First-principles data

We ran GGA-PBEsol on ordered Sc0.5In0.5N (space group P-3m1) and found that its hole mass (harmonic mean over directions) is 0.405 m_e, its shear modulus (Hill average) is 124.1 GPa, its Young's modulus (Hill average) is 307.5 GPa, its elastic constant C11 is 381.0 GPa and its elastic constant C12 is 110.8 GPa.
We ran GGA-PBEsol on RaLi2SiS4 (space group I-42m) and found that its hole mass (harmonic mean over directions) is 0.992 m_e, its shear modulus (Hill average) is 20.64 GPa, its Young's modulus (Hill average) is 53.56 GPa, its elastic constant C11 is 73.74 GPa and its elastic constant C12 is 37.02 GPa.
We ran r²SCAN+D3(BJ) on ScSiTe3 (space group P-31m) and found that its hole mass (harmonic mean over directions) is 0.302 m_e.
We ran r²SCAN on HgLi2GeS2Te2 (space group Fmm2) (remark: doubtful) and found that its hole mass (harmonic mean over directions) is 0.684 m_e.
We ran GGA-PBEsol on Ga4PAs2Sb (space group P-4m2) and found that its hole mass (harmonic mean over directions) is 0.067 m_e, its shear modulus (Hill average) is 41.06 GPa, its Young's modulus (Hill average) is 102.4 GPa, its elastic constant C11 is 131.2 GPa and its elastic constant C12 is 24.31 GPa.
When Al4Cr (space group Im-3m) is calculated with HSE (remark: doubtful: the gap is so narrow that the bands may be inverted), the hole mass (harmonic mean over directions) is 0.420 m_e.
When Zn2SnSe3S (space group Cm) is calculated with r²SCAN, the hole mass (harmonic mean over directions) is 0.376 m_e, the highest zone-centre vibration of the computed cell is 327.2 cm⁻¹ and the energy of mixing from Zn2SnSe4 and Zn2SnS4 in the I-42m structure is 3.045 meV/atom.
When Y4GaN5 (space group Imm2) is calculated with r²SCAN, the hole mass (harmonic mean over directions) is 2.432 m_e.